{"formula": "H2O/diamond(100)-2×1 (bare, symmetric dimers)", "case": "coverage 0.99 per nm², intact", "xc": "r2SCAN+rVV10", "remark": "a lower magnetic state wasn't used; at best metastable, as a reacted form is lower in r2SCAN+rVV10", "shortest adsorbate-surface O(ads)···C(surf) contact (non-bonded) [Å]": 2.98, "largest change in oxygen-hydrogen bond length on adsorption [Å]": 0.002}